Simulation summary

Compound	Functional	Shortest Si-Si distance [Å]
symmetric Σ17 (410) tilt boundary about [001] in diamond-structured Si	DFT (r2SCAN)	2.30